| Crystal | Space group | Functional | Result |
|---|---|---|---|
| monoclinic lanthanum gadolinium chromium oxide (LaGd₃Cr₄O₁₂) | Pm | r2SCAN+U | volume per atom 11.4 A^3/atom |
| orthorhombic intermetallic Rh₅Pt | Amm2 | r²SCAN | mean atoms-in-molecules (AIM) basin volume for Rh 13.7 Å³; mean atoms-in-molecules (AIM) basin volume for Pt 15.6 Å³ |
| triclinic Cd₂(PO₄)(OH) | P1̄ | r2SCAN shifted to the HSE06 gap | direct absorption edge (α = 1 μm⁻¹) 4.82 eV; computed absorption onset relative to the band gap 0.75 eV; direct absorption edge (α = 10 μm⁻¹) 6.04 eV; α_dir(589 nm) 0.00 per μm; photovoltaic efficiency limit of a 0.5 μm film from direct optical transitions 0.0 % |
| tetragonal intermetallic Zr₂MoGa | P4/mmm | r²SCAN | absorptive part ε2 of the interband dielectric function averaged from 800 to 2500 nm 32 |
| hexagonal intermetallic Sc₃Pt₂Sn₃ | P6̄2m | r²SCAN | unscreened free-electron (Drude) plasma energy 4.44 eV; smallest eigenvalue of the unscreened plasma frequency tensor 3.49 eV; energy of the lowest plasmon mode 13.08 eV; localized surface plasmon resonance quality factor −ε1/ε2 at 633 nm 0.01; opaque-surface solar absorptance α_sol 38 %; light transmittance τv of a 10 nm layer 22 % |
| rhombohedral Mg₂SBr₂ | R3̄m | r2SCAN+rVV10 shifted to the HSE06 gap | real part of the refractive index at 589 nm with the electric field perpendicular to c 2.05; c-axis refractive index at 589 nm 2.02 |
| orthorhombic intermetallic Y₃Rh₂Sn₃ | Cmcm | r²SCAN | absorptive part of the interband relative permittivity at 0.5 eV 50; absorptive part of the interband relative permittivity at 0.75 eV 32; absorptive part of the interband relative permittivity at 1 eV 24; absorptive part of the interband relative permittivity at 1.25 eV 24; absorptive part of the interband relative permittivity at 1.5 eV 18; absorptive part of the interband relative permittivity at 2 eV 13 |
| orthorhombic intermetallic CaIn | Cmmm | r²SCAN | volume-normalised absorption cross-section of a small spherical particle in water over 400–700 nm 23 μm²/μm³; volume-normalised absorption cross-section of a small spherical particle in water over 700–1350 nm 5.7 μm²/μm³ |
| orthorhombic intermetallic Rh₄Pb₅ | Fmmm | r²SCAN | unscreened free-electron (Drude) plasma energy 2.95 eV; smallest eigenvalue of the unscreened plasma frequency tensor 2.40 eV; energy of the lowest plasmon mode 13.08 eV; localized surface plasmon resonance quality factor −ε1/ε2 at 633 nm 0.21; opaque-surface solar absorptance α_sol 39 %; light transmittance τv of a 10 nm layer 23 % |
| hexagonal Nb₄GaSiC₂ | P6̄m2 | r²SCAN | plasma energy 3.73 eV; Fermi velocity vF (rms) 4.89 ×10⁵ m/s; ρλ 19.1 ×10⁻¹⁶ Ω m²; smallest principal plasma frequency 2.44 eV; largest principal plasma frequency 4.22 eV; resistivity scaling figure of merit ρλ for the best axis 15.1 ×10⁻¹⁶ Ω m² |
| rhombohedral thallium bismuth zinc chloride (TlBiZn₂Cl₈) | R3̄ | r2SCAN+rVV10 | average electron effective mass 1.30 mₑ |
| orthorhombic Li₂GeBr₄ | Fdd2 | r2SCAN+rVV10 | computed Eg^dir 3.14 eV |
| cubic intermetallic MgVRuIr | F4̄3m | r²SCAN | formation enthalpy -0.45 eV per atom |
| orthorhombic intermetallic BaSrZn₁₀ | Pmmm | r²SCAN | absorptive part of the interband relative permittivity at 0.5 eV 78; absorptive part of the interband relative permittivity at 0.75 eV 39; absorptive part of the interband relative permittivity at 1 eV 27; absorptive part of the interband relative permittivity at 1.25 eV 26; absorptive part of the interband relative permittivity at 1.5 eV 27; absorptive part of the interband relative permittivity at 2 eV 28 |
| orthorhombic manganese carbide (Mn₇C₃) | Pnma | r²SCAN | n(Mn 3d) per atom summed over filled states 5.6; occupied Mn 3d band centre relative to EF -2.92 eV; n(C 2p) per atom summed over filled states 3.6; occupied C 2p band centre relative to EF -4.86 eV |
| monoclinic intermetallic CaIn₃Bi₂ | C2/c | r2SCAN+rVV10 | unscreened free-electron (Drude) plasma energy 3.97 eV; smallest eigenvalue of the unscreened plasma frequency tensor 3.51 eV; energy of the lowest plasmon mode 11.73 eV; localized surface plasmon resonance quality factor −ε1/ε2 at 633 nm 0.76; opaque-surface solar absorptance α_sol 26 %; light transmittance τv of a 10 nm layer 16 % |
| Y2PtAu3Al4 | P-4m2 | r²SCAN | absorptive part of the interband relative permittivity at 0.5 eV 64; absorptive part of the interband relative permittivity at 0.75 eV 38; absorptive part of the interband relative permittivity at 1 eV 30; absorptive part of the interband relative permittivity at 1.25 eV 22; absorptive part of the interband relative permittivity at 1.5 eV 17; absorptive part of the interband relative permittivity at 2 eV 12 |
| trigonal cesium rubidium nickel bromide (Cs₂RbNiBr₆) | P3̄m1 | r2SCAN+U+rVV10 | computed Eg (insulating spin channel) 2.46 eV |
| orthorhombic Sn₃SbAs₄ | Cmmm | r²SCAN | volume per atom 24.0 A^3/atom |
| rhombohedral intermetallic Ba₆PtAu₂In | R3 | r²SCAN | Ba 5d PDOS at EF (states/eV/Ba atom) 0.73; Pt 5d PDOS at EF (states/eV/Pt atom) 0.043; Au 5d PDOS at EF (states/eV/Au atom) 0.023; In 5s PDOS at EF (states/eV/In atom) 0.053; In 5p PDOS at EF (states/eV/In atom) 1.05 |
| CaRh2GeSi | P4/nmm | r²SCAN | average net Bader charge per Ca atom 1.43 e; average net Bader charge per Rh atom -1.06 e; average net Bader charge per Ge atom 0.10 e; average net Bader charge per Si atom 0.58 e |
| orthorhombic intermetallic ScHfPd₂Al₄ | Amm2 | r²SCAN | ρλ along the worst axis 101 ×10⁻¹⁶ Ω m² |
| Ra2EuWO6 | Fm-3m | r²SCAN | optical dielectric constant (real part, 633 nm) 3.3; imaginary part of the dielectric function at 633 nm 0.00 |
| orthorhombic Ca₂Pd₆SiP | Pmmn | r²SCAN | n(Pd 4d) per atom summed over filled states 9.4; occupied Pd 4d band centre relative to EF -3.12 eV; n(Si 3p) per atom summed over filled states 3.0; occupied Si 3p band centre relative to EF -3.38 eV; n(P 3p) per atom summed over filled states 3.8; occupied P 3p band centre relative to EF -4.43 eV |
| tetragonal titanium rhodium arsenide (TiRh₅As) | P4/mmm | r²SCAN | unscreened free-electron (Drude) plasma energy 4.77 eV; smallest eigenvalue of the unscreened plasma frequency tensor 4.49 eV; energy of the lowest plasmon mode 22.73 eV; opaque-surface solar absorptance α_sol 38 %; light transmittance τv of a 10 nm layer 12 %; spectral extent of optical hyperbolicity 0.00 eV |
| monoclinic C₁₂H₁₅NO₈S | P2₁ | r2SCAN+rVV10 | formation enthalpy -0.42 eV per atom |
| triclinic C₁₈H₁₄Br₄N₂O₆ | P1̄ | r2SCAN+rVV10 | mean atoms-in-molecules (AIM) basin volume for C 9.6 Å³; mean atoms-in-molecules (AIM) basin volume for H 3.8 Å³; mean atoms-in-molecules (AIM) basin volume for O 17.5 Å³; mean atoms-in-molecules (AIM) basin volume for N 13.6 Å³; mean atoms-in-molecules (AIM) basin volume for Br 32.4 Å³ |
| tetragonal intermetallic Ni₂CuIn | I4/mmm | r²SCAN | unscreened free-electron (Drude) plasma energy 6.06 eV; smallest eigenvalue of the unscreened plasma frequency tensor 5.18 eV; energy of the lowest plasmon mode 12.76 eV; localized surface plasmon resonance quality factor −ε1/ε2 at 633 nm 0.43; opaque-surface solar absorptance α_sol 38 %; light transmittance τv of a 10 nm layer 34 % |
| tetragonal intermetallic MgRh₄Sn₆ | I4̄2m | r²SCAN | n(Rh 4d) per atom summed over filled states 8.5; occupied Rh 4d band centre relative to EF -3.03 eV; n(Sn 5s) per atom summed over filled states 1.4; occupied Sn 5s band centre relative to EF -7.90 eV; n(Sn 5p) per atom summed over filled states 2.6; occupied Sn 5p band centre relative to EF -3.59 eV |
| tetragonal intermetallic NiPt₃ | I4/mmm | r²SCAN | reflectivity at 450 nm 66 %; reflectivity at 550 nm 74 %; reflectivity at 633 nm 75 %; reflectivity at 650 nm 75 % |
| monoclinic C₅H₅AlBr₃N | P2₁/c | r2SCAN+rVV10 | n(C 2p) per atom summed over filled states 2.8; centre of gravity of the occupied C 2p states with respect to the top of the valence band -4.47 eV; n(Br 4p) per atom summed over filled states 5.4; centre of gravity of the occupied Br 4p states with respect to the top of the valence band -1.05 eV |
| tetragonal Sr₂Pb₂DyCu₃O₈ | P4/mmm | r2SCAN+U | formation enthalpy -1.99 eV per atom |